DFT results

PBEsol run on cubic copper diselenide, neutral selenium on the copper site, in the selenium-rich limit, using a cell of 24 atoms finished: E_form = 0.89 eV
PET-OMat-S (machine-learned potential) run on YIn₂Ga₉N₁₂ in P1 finished: formation enthalpy = -0.45 eV/atom
PBE run on ordered In₀.₂₅Ga₀.₇₅As₀.₅Sb₀.₅ (112̄0) in P3m1, film 6.4 angstroms in thickness finished: surface energy = 0.34 J m⁻²
PBE run on fergusonite lanthanum niobate (010), film 17.1 angstroms in thickness (remark: doubtful: it includes the strain energy of another functional's geometry) finished: surface energy = 0.91 J m⁻²
PBE+D3(BJ) run on BiSbS₃ in C2/m, two-dimensional crystal, 1 monolayer finished: effective mass of electrons = 0.16 m_e
LDA run on graphite (carbon) in P6₃/mmc, neutral hydrogen at an interstitial site, supercell of 36 atoms (remark: doubtful: the moment doesn't fit the electron count, so bands are partly filled on this k-mesh) finished: net spin magnetic moment per cell = 0.691 Bohr magnetons, largest local spin magnetic moment μ_spin = 0.078 Bohr magnetons
PBE+D3(BJ) run on wurtzite aluminum antimonide (112̄0), film 8.8 angstroms in thickness (remark: doubtful: it includes the strain energy of another functional's geometry) finished: surface energy = 0.67 J m⁻²
WC run on orthorhombic silver indium sulfide (010), film 4.1 angstroms in thickness (remark: doubtful: it includes the strain energy of another functional's geometry) finished: surface energy = 0.36 J m⁻²
PBE+D3(BJ) run on CaCdI₄ in P2/m, two-dimensional crystal, 3L finished: mean nearest-neighbour distance = 3.038 Å, vertical distance between the top and bottom atoms = 17.42 Å, mean interlayer distance = 6.909 Å
WC run on AlBAsSb (112̄0) in R3m, film 5.8 angstroms in thickness finished: E_vac − E_VBM = 4.07 eV
PBE run on alpha-quartz silica finished: average high-frequency dielectric constant = 2.418, orientationally averaged refractive index in the long-wavelength limit = 1.555, double refraction (ne − no) = 0.009 [experimental value: electronic permittivity 2.4 (α-quartz), refractive index 1.544 (quartz, at 589 nm, birefringent), size of the birefringence 0.009 (quartz, amethyst quartz)]
revPBE run on VSnS3Se in P21/m finished: magnetic moment per atom = 0.14 μB/atom
HSE03 run on TiSi₂O₆ in C2, neutral silicon on the titanium site, supercell of 36 atoms finished: calculated width of the largest electronic gap close to EF = 5.565 eV, calculated HOMO-LUMO energy gap ΔEHL = 5.565 eV
PBEsol run on LuAuSn (110) in F4̄3m, film 4.6 angstroms in thickness finished: E_vac − E_VBM = 3.89 eV
PET-OMat-S+D3(BJ) (machine-learned potential) run on CsGaS₂-mC16 in C2/c finished: formation enthalpy = -1.16 eV/atom
HSE06@PBE run on beta-tin nitride (0001), film 6.9 angstroms in thickness finished: electron affinity χ = 5.20 eV